compound & system & method & remark & result \\
\hline
Si(110) slab with one H adsorbed on each Si atom of the top layer & MoCl5 adsorbed, 1.25 nm² cell & r2SCAN+rVV10 & - & minimum Mo(molecule)–H(surface) distance 2.92 Å; maximum relative elongation of the molecule's Mo–Cl bonds on adsorption 4 % \\
a-InGaZnO4 slab with 6.9 surface OH per nm² & bis(ethylbenzene)molybdenum adsorbed, 1.16 nm² cell & r2SCAN+rVV10 & an electron probably moves on adsorption; one patch of a glass that a learned potential made; the slab has a lower form & minimum Mo(molecule)–H(surface) distance 2.84 Å; sum of the Bader net atomic charges over the adsorbed molecule 0.22 e \\